Calculated properties

| formula | space group | system | functional | result | measured |
|---|---|---|---|---|---|
| spinel ZnCr2Se4 | - | - | DFT (PBEsol) | calculated bandgap 0.00 eV | optical gap = 1.28 eV (spinel, absorption edge) |
| Ta5Se8 | #12 | Te_Se center (site 1 of 3), substitution level 1/16 | DFT (r2SCAN) | unit-cell edge length a 12.18 Å; b-axis length 7.387 Å; unit-cell parameter c 8.678 Å; average of the 4 shortest interatomic distances from the doping site 2.864 Å; atomic volume change ΔΩ/Ω_0 1.650 % | - |